DFT results

## NiCuIn (space group P3m1)
SevenNet-0 (machine-learned potential) results
remark: without LO-TO splitting
highest phonon wavenumber at q = 0 (without LO–TO splitting): 223 cm^-1